Calculated properties

- Sr2CuO2(CO3) (space group I4/m, tetragonal): r2SCAN+U ⟨V_Bader⟩(Sr) 16.4 Å^3, ⟨V_Bader⟩(Cu) 10.0 Å^3, ⟨V_Bader⟩(C) 2.9 Å^3, ⟨V_Bader⟩(O) 13.7 Å^3
- perovskite-type TmRh3B: DFT (r2SCAN) ⟨V_Bader⟩(Tm) 13.4 Å^3, ⟨V_Bader⟩(Rh) 17.1 Å^3, ⟨V_Bader⟩(B) 6.3 Å^3